Crystal, Space group, Case, Theory, Remark, Result
Ag2La3In, P4/mmm, on the lattice of Mg2La3In, r2SCAN meta-GGA, "doubtful: the average over energy may be far from the value at the Fermi level itself, and can even change the other way", density of states N(E) averaged over approximately E_F ± 0.2 eV 1.026 states/eV per atom
IrCoNi2Si2, #99, -, HSE06 hybrid DFT, "doubtful: the run may have ended in a false, metastable or unconverged electronic or spin state", density of states N(E) averaged over approximately E_F ± 0.2 eV 0.197 states/eV per atom; spin polarization near the Fermi level -46.85 %
SrAuZn2Ge, #107, -, MS2, -, density of states N(E) averaged over approximately E_F ± 0.2 eV 0.309 states/eV per atom
Zr4MgSn, #97, on the lattice of Zr4AlSn, DFT-LDA, -, density of states N(E) averaged over approximately E_F ± 0.2 eV 1.033 states/eV per atom
SnSi3CGe3, #156, -, r2SCAN meta-GGA, -, density of states N(E) averaged over approximately E_F ± 0.2 eV 0.035 states/eV per atom
Co2FeZn, P4/mmm, -, DFT-LDA, -, density of states N(E) averaged over approximately E_F ± 0.2 eV 0.953 states/eV per atom; average band velocity magnitude at E_F 2.139 10⁵ m/s; spin polarization near the Fermi level -53.34 %; maximum site-projected spin moment 2.615 Bohr magnetons
InZrCu4, #216, -, vdW-DF2, -, density of states N(E) averaged over approximately E_F ± 0.2 eV 0.650 states/eV per atom
TaGeAs, #107, -, DFT (PBEsol), -, density of states N(E) averaged over approximately E_F ± 0.2 eV 0.412 states/eV per atom; average band velocity magnitude at E_F 7.157 10⁵ m/s; G_Hill 110.5 GPa; Young's modulus E in the Hill approximation 268.6 GPa; elastic modulus C11 270.7 GPa; elastic modulus C12 124.9 GPa
Mg6IrRh2, #164, -, DFT (PBEsol), -, density of states N(E) averaged over approximately E_F ± 0.2 eV 0.322 states/eV per atom; G_Hill 45.11 GPa; Young's modulus E in the Hill approximation 115.5 GPa; elastic modulus C11 169.8 GPa; elastic modulus C12 68.05 GPa; elastic modulus C13 40.10 GPa
BaCaAuGa, #160, on the lattice of BaCaIrGa, HSE06 hybrid DFT, -, density of states N(E) averaged over approximately E_F ± 0.2 eV 0.682 states/eV per atom
YScInAl, #99, -, DFT-LDA, -, density of states N(E) averaged over approximately E_F ± 0.2 eV 0.483 states/eV per atom; average band velocity magnitude at E_F 3.178 10⁵ m/s
Co2HfSi2, #139, -, DFT (PBEsol), -, density of states N(E) averaged over approximately E_F ± 0.2 eV 0.509 states/eV per atom; G_Hill 114.4 GPa; Young's modulus E in the Hill approximation 289.9 GPa; elastic modulus C11 327.1 GPa; elastic modulus C12 140.9 GPa; elastic modulus C13 142.8 GPa
LaAg2Al2, I4/mmm, +1.5% biaxial strain in the (110) plane, r2SCAN meta-GGA, -, density of states N(E) averaged over approximately E_F ± 0.2 eV 0.590 states/eV per atom; total energy per atom referenced to zero strain 3.467 meV/atom; direction-averaged in-plane stress σ_ip (positive for tension) 1.671 GPa
CaCdGe, #129, -, r2SCAN-L, -, density of states N(E) averaged over approximately E_F ± 0.2 eV 0.179 states/eV per atom
MoNbCu3Al3, #99, -, HSE06 hybrid DFT, -, density of states N(E) averaged over approximately E_F ± 0.2 eV 0.455 states/eV per atom
TiCu2, #191, -, r2SCAN meta-GGA, -, "density of states N(E) averaged over approximately E_F ± 0.2 eV 0.653 states/eV per atom; average band velocity magnitude at E_F 4.333 10⁵ m/s; free-carrier plasma energy averaged over all directions 5.200 eV; bare in-plane plasma frequency ω_p,ab 4.610 eV; ω_p ∥ c 6.214 eV; ρ × λ (directional average) 8.727 10⁻¹⁶ Ω m²"
L12 ZrPt3, Pm-3m, -, DFT-LDA, -, density of states N(E) averaged over approximately E_F ± 0.2 eV 0.162 states/eV per atom; average band velocity magnitude at E_F 3.883 10⁵ m/s
In2Sn, #194, -, TM, -, density of states N(E) averaged over approximately E_F ± 0.2 eV 0.481 states/eV per atom
CaMgIn, #129, -, LDA (VWN), -, density of states N(E) averaged over approximately E_F ± 0.2 eV 0.475 states/eV per atom
Ti3C, #167, on the lattice of Ti3O, PBEsol+U, -, density of states N(E) averaged over approximately E_F ± 0.2 eV 0.569 states/eV per atom
AgCu3, #47, on the lattice of NiCu3, DFT-LDA, -, density of states N(E) averaged over approximately E_F ± 0.2 eV 0.270 states/eV per atom; average band velocity magnitude at E_F 10.17 10⁵ m/s
PdCuGa2, #123, on the lattice of PdCuAl2, AM05, -, density of states N(E) averaged over approximately E_F ± 0.2 eV 0.214 states/eV per atom
Ni8Ga, #139, -, DFT (PBEsol), -, density of states N(E) averaged over approximately E_F ± 0.2 eV 1.390 states/eV per atom; spin polarization near the Fermi level -58.62 %; G_Hill 95.10 GPa; Young's modulus E in the Hill approximation 249.4 GPa; elastic modulus C11 377.5 GPa; elastic modulus C12 102.3 GPa
Pb4Ge3Sn, Cm, -, DFT (PBEsol), -, density of states N(E) averaged over approximately E_F ± 0.2 eV 0.485 states/eV per atom
TiVSi, P4/nmm, "+2% uniaxial strain along [100], other dimensions held", DFT (PBEsol), -, density of states N(E) averaged over approximately E_F ± 0.2 eV 0.543 states/eV per atom; total energy per atom referenced to zero strain 3.363 meV/atom; uniaxial stress (tension positive) 3.650 GPa
YZrAl4, #216, -, rSCAN, -, density of states N(E) averaged over approximately E_F ± 0.2 eV 0.337 states/eV per atom
LaZrCo2Ge2, P-3m1, -, HSEsol, -, density of states N(E) averaged over approximately E_F ± 0.2 eV 0.397 states/eV per atom
HfMoSe3Te, #156, on the lattice of TiMoSe3Te, revTPSS, -, density of states N(E) averaged over approximately E_F ± 0.2 eV 0.236 states/eV per atom
Rh2ZnAl, #225, -, DFT-LDA, -, density of states N(E) averaged over approximately E_F ± 0.2 eV 0.273 states/eV per atom; average band velocity magnitude at E_F 7.879 10⁵ m/s
VMn2, #139, -, DFT-LDA, -, density of states N(E) averaged over approximately E_F ± 0.2 eV 1.216 states/eV per atom; average band velocity magnitude at E_F 3.002 10⁵ m/s
Ba2N, #129, on the lattice of Ba2O, DFT (PBEsol), -, density of states N(E) averaged over approximately E_F ± 0.2 eV 0.632 states/eV per atom
YRu2GeSi, #107, +1% biaxial strain in the (001) plane, r2SCAN meta-GGA, "doubtful: the average over energy may be far from the value at the Fermi level itself, and can even change the other way", density of states N(E) averaged over approximately E_F ± 0.2 eV 0.441 states/eV per atom